First-principles data

[SevenNet-0 (machine-learned potential)] Sn2ZnMgO6 (R3, rhombohedral): E_form = -1.8 eV/atom
[SevenNet-l3i5 (machine-learned potential)] Al3PAsSb (P3m1, trigonal): E_form = -0.4 eV/atom
[DFT (PBEsol)] GeSi3C4 (P3m1, trigonal), -0.5% biaxial strain in the (0001) plane: ΔE vs. the undeformed cell = 1.055 meV atom⁻¹, average in-plane normal stress (+ tensile, − compressive) = -2.919 GPa
[DFT (PBEsol)] GaIn6N7 (R3m, rhombohedral): calculated density = 6.806 g/cm3, ⟨dNN⟩ = 2.110 Å, lattice parameter along the a axis = 3.479 Å, c-axis lattice parameter = 59.82 Å, average distance from the N site to its 4 nearest neighbors = 2.133 Å